Computed values

compound & space group & system & method & out-of-plane strain normal to (001) [%] \\
\hline
cadmium germanium diphosphide chalcopyrite & - & -1% (001) biaxial strain & HSE & 1.122 \\
zirconium orthogermanate & I41/a & +0.75% (001) biaxial strain & HSE & -0.642 \\
barium zirconium oxide & I4/mcm & +1.5% (001) biaxial strain & GGA-PBEsol & -0.819 \\
AlB2N3 & P-4m2 & +1% (001) biaxial strain & HSE & -0.546 \\
As2BaGeO8 & C2/m & -1% (001) biaxial strain & r²SCAN & 0.541 \\
CdF4Rb2 & I4/mmm & +1.6% (001) biaxial strain & r²SCAN & -1.051 \\
Bi2MgO6 & P42/mnm & -0.5% (001) biaxial strain & r²SCAN & 0.358 \\
BaSrCa2Sb2O & I4mm & -3.6% biaxial strain in the (001) plane & HSE & 3.129 \\